According to r2SCAN + SOC, electrons in HIO3 (space group P212121) has a Seebeck coefficient at 600 K and a carrier concentration of 1e+18 cm⁻³ of -639 uV/K, a Seebeck coefficient at 600 K and a carrier concentration of 1e+19 cm⁻³ of -441 uV/K, a Seebeck coefficient at 600 K and a carrier concentration of 1e+20 cm⁻³ of -248 uV/K and a Seebeck coefficient at 600 K and a carrier concentration of 1e+21 cm⁻³ of -93 uV/K.
At the r2SCAN+rVV10 level, tetragonal SnBeAg2Se4 (space group I-42m) shows a one-dimensional rms displacement of Ag atoms at 0 K of 0.057 Å, a one-dimensional rms displacement of Be atoms at 0 K of 0.073 Å, a one-dimensional rms displacement of Sn atoms at 0 K of 0.040 Å and a one-dimensional rms displacement of Se atoms at 0 K of 0.046 Å.
At the DFT (r2SCAN) level, rhombohedral SnSc2MgO6 (space group R3) shows a maximum phonon frequency of 718 cm-1, an ωLO,max at Γ of 718 cm-1, a DOS-weighted average phonon frequency ωav of 373 cm-1, a Debye temperature from the mean phonon frequency of 716 K, a max. phononic bandgap width of 13 cm-1 and a zero-point energy of 69.4 meV per atom.
According to HSE06 + SOC, PdV2O6 (space group C2/c) has a S (undoped, highest-σ direction, 900 K) of 608 uV/K, a S (undoped, second-best conducting axis, 900 K) of -170 uV/K and an undoped Seebeck coefficient along the third-best conducting direction at 900 K of -333 uV/K.
According to r2SCAN+U, triclinic SrV2P4O14 (space group P-1) (calculated at 600 K) has a median mean free path Λ of thermal energy carriers of 2.0 nm, a thermal-conductivity-weighted median phonon group velocity of 2.5 km/s and a median relaxation time of heat-carrying phonons of 0.85 ps.
At the r2SCAN + SOC level, Cu2Al2TeSe3 (space group C2) shows a S (undoped, highest-σ direction, 900 K) of -518 uV/K, a S (undoped, second-best conducting axis, 900 K) of -565 uV/K and an undoped Seebeck coefficient along the third-best conducting direction at 900 K of -587 uV/K.
According to r2SCAN+U, trigonal Ta2MnSr3O9 (space group P-3m1) has a magnetic moment of 0.00 μ_B/atom.
At the r2SCAN+rVV10 level, Ba2MgGa2As4 (space group C2/m) shows a vibrational free energy at 50 K of 24 meV per atom, a vibrational free energy at 100 K of 18 meV per atom, a vibrational free energy at 200 K of -6 meV per atom, a vibrational free energy at 298 K of -41 meV per atom, a vibrational free energy at 600 K of -194 meV per atom and a vibrational free energy at 1000 K of -457 meV per atom.